DFT results

| Formula | Symmetry | System | Method | Remark | Result |
|---|---|---|---|---|---|
| trigonal Mg2BaN2 | P-3m1 | P = 12 GPa | LAK | - | average volume per atom 14 Å^3/atom |
| Cu2HgSnTe4 | I-42m | - | BEEF-vdW | - | average volume per atom 32 Å^3/atom |
| RbLiSnCl6 | P312 | at 2 GPa | HISS | - | calculated E_gap 5.1 eV |
| orthorhombic Ga3BP4 | Amm2 | - | SG4 | - | calculated E_gap 0.7 eV |
| trigonal TiHf3C2Ge2 | P3m1 | - | HSE06 | - | calculated E_gap 0.0 eV |
| cubic TaTi3N | Pm-3m | - | MACE-MPA-0 (machine-learned potential) | - | G_VRH 59.49 GPa; VRH Young's modulus 159.7 GPa; elastic stiffness c11 212.9 GPa; elastic stiffness c12 146.3 GPa; elastic stiffness c44 87.71 GPa; Voigt-Reuss-Hill Poisson ratio ν_VRH 0.342 |
| Sc3Cu2Al | P4/mmm | - | r2SCAN | - | formation energy -0.4 eV atom⁻¹ |
| Sc2InN3 | Immm | +0.8% biaxial strain in the (010) plane | r2SCAN | - | calculated E_gap 1.5 eV |
| TiAu4 | I4/m | -1.5% uniaxial strain along [100] | MACE-MPA-0 (machine-learned potential) | - | minimum optical phonon frequency ω_min at the Γ point (imaginary modes negative) 59.29 cm^-1 |
| Sr2CaB2O6 | C2/m | - | PBEsol | - | formation energy -2.9 eV atom⁻¹ |
| LuHfSbO6 | P312 | - | HSE06 | - | calculated E_gap 5.0 eV |
| tetragonal RhPdCaP2 | I-4m2 | - | PET-OMat-S (machine-learned potential) | without LO-TO splitting | highest Γ-point phonon frequency 412 cm^-1 |